{"compound": "clean (110) surface of RuAl", "system": "surface Ru atom (bonded to H, 6 Al and 4 Ru, and to C of the adsorbate; 0.1 Å above the adsorbate-free surface's top heavy atom) beside reacted SiMe3(OMe) (split into C3H9OSi (on Al and Ru) and CH3 (on Al and Ru)), at a coverage of 1.00/nm²", "method": "r²SCAN ΔSCF on r²SCAN+rVV10 geometries", "remark": "its lab check passed, but had no case like this; other products may be lower", "ruthenium 3d5/2 core-electron binding energy shift (ΔCEBE) from the same level in the substrate [eV]": 0.10, "initial-state term of ΔEB(Ru 3d5/2) relative to the substrate line [eV]": 0.20, "final-state contribution to the Ru 3d5/2 core-level shift relative to the substrate peak [eV]": -0.10}